DFT results

Crystal  Case  Theory  Remark  Bader charge of Zr (ground state) [e]  Bader charge of Zr (with the core hole, counting its charge) [e]
hydroxylated monoclinic ZrO₂ (1̄11) facet with 4.5 μ-OH groups per nm²  surface Zr atom (bonded to 7 O; 1.6 Å below the adsorbate-free surface's top heavy atom) beside reacted H2O2 (split into HO2 (on Zr) and H (on O)), areal coverage of 0.75 per square nanometer  r²SCAN on r²SCAN+rVV10 geometries  other products may be lower  2.65  2.71